## RuOsTe₄ [P2/m, No. 10]
DFT (r2SCAN) results
magnetic moment: 0.0 μ_B/atom

## LuOF [R-3m]
hybrid DFT (HSE06) results
magnetic moment: 0.0 μ_B/atom

## HfWSiO₇ [P6₃mc, No. 186]
DFT-PBE results
magnetic moment: 0.0 μ_B/atom

## CsTlO₂ [C2/c, No. 15]
DFT (r2SCAN) results
magnetic moment: 0.0 μ_B/atom

## Li₂NiRhB [Cm, No. 8]
DFT (r2SCAN) results
magnetic moment: 0.0 μ_B/atom

## Mg(PO₂F₂)₂·2H₂O [P1̄, No. 2]
HSE06+D3 results
magnetic moment: 0.0 μ_B/atom

## KNa₂LiBe₂F₈ [P3̄, No. 147]
DFT (r2SCAN) results
magnetic moment: 0.0 μ_B/atom

## NaZrIrSn [F-43m]
DFT (r2SCAN) results
magnetic moment: 0.0 μ_B/atom

## LiNi₃O₃F [P4/mmm, No. 123]
r2SCAN+U results
magnetic moment: 0.0 μ_B/atom

## KCuGaF₆ [P4mm, No. 99]
DFT (r2SCAN) results
magnetic moment: 0.0 μ_B/atom

## Tl₂CdSnS₄ [I4̄2m, No. 121]
DFT (r2SCAN) results
magnetic moment: 0.0 μ_B/atom

## Li7Co4O12 [C2]
r2SCAN+U results
remark: the magnetic order is undecided
magnetic moment: 0.1 μ_B/atom

## V₄O₃(PO₄)₂ [P1̄, No. 2]
DFT (r2SCAN) results
magnetic moment: 0.0 μ_B/atom

## CuS₂ [Pa3̄, No. 205]
r2SCAN+rVV10 results
magnetic moment: 0.0 μ_B/atom

## MgNiP [P6₃/mmc, No. 194]
DFT (r2SCAN) results
magnetic moment: 0.0 μ_B/atom

## orthorhombic YFeO₃
r2SCAN+U results
magnetic moment: 0.0 μ_B/atom